First-principles data

Crystal, Symmetry, Method, Remark, Result
Ba2Zr7O16, R-3, r²SCAN, -, "κ_L along a at 300 K (BTE, r2SCAN) 4.46 W/m-K; b-axis lattice thermal conductivity at 300 K from the Boltzmann transport equation with r2SCAN 4.46 W/m-K; lattice thermal conductivity along the c axis at 300 K (BTE, r2SCAN) 5.93 W/m-K; phonon mean free path at 50% cumulative lattice thermal conductivity at 300 K (BTE, r2SCAN) 35.8 nm; κ_L (avg., isotopically pure, 300 K, r2SCAN-BTE) 4.97 W/m-K; four-phonon scattering rate of heat-carrying phonons normalized to their total rate at 300 K (Boltzmann equation, r2SCAN functional) 4.0 %"
Au2GeO3, "Cmc2_1, #36", r²SCAN, without scattering by electrons, "κ_L along a at 300 K (BTE, r2SCAN) 4.71 W/m-K; b-axis lattice thermal conductivity at 300 K from the Boltzmann transport equation with r2SCAN 3.05 W/m-K; lattice thermal conductivity along the c axis at 300 K (BTE, r2SCAN) 4.79 W/m-K; κ_L (avg., isotopically pure, 300 K, r2SCAN-BTE) 4.19 W/m-K; lattice contribution to the thermal conductivity at 300 K, maximized over direction (Boltzmann equation, r2SCAN functional) 4.79 W/m-K"
InCuSiTe4, "I-4, #82", r²SCAN, -, "κ_L along a at 300 K (BTE, r2SCAN) 3.63 W/m-K; b-axis lattice thermal conductivity at 300 K from the Boltzmann transport equation with r2SCAN 3.63 W/m-K; lattice thermal conductivity along the c axis at 300 K (BTE, r2SCAN) 5.30 W/m-K; phonon mean free path at 50% cumulative lattice thermal conductivity at 300 K (BTE, r2SCAN) 94.8 nm; κ_L (avg., isotopically pure, 300 K, r2SCAN-BTE) 4.24 W/m-K; four-phonon scattering rate of heat-carrying phonons normalized to their total rate at 300 K (Boltzmann equation, r2SCAN functional) 11.5 %"
ZnBiO3, "R3, #146", r²SCAN, -, "κ_L along a at 300 K (BTE, r2SCAN) 2.04 W/m-K; b-axis lattice thermal conductivity at 300 K from the Boltzmann transport equation with r2SCAN 2.04 W/m-K; lattice thermal conductivity along the c axis at 300 K (BTE, r2SCAN) 1.90 W/m-K; phonon mean free path at 50% cumulative lattice thermal conductivity at 300 K (BTE, r2SCAN) 23.5 nm; κ_L (avg., isotopically pure, 300 K, r2SCAN-BTE) 1.99 W/m-K; four-phonon scattering rate of heat-carrying phonons normalized to their total rate at 300 K (Boltzmann equation, r2SCAN functional) 11.0 %"